Computed values

HSE06@PBE run on Mg5ZnO6 [P2/m, #10], -3.6% [001] uniaxial strain finished: computed band gap = 5.5 eV
SCAN run on Ge2NCl, 2D sheet finished: computed band gap = 0.7 eV